First-principles data

HSE06@PBE run on Sb2 Se1 Te2, free-standing 2D crystal, two layers, parallel, Se over Te finished: computed Eg (direct) = 0.741 eV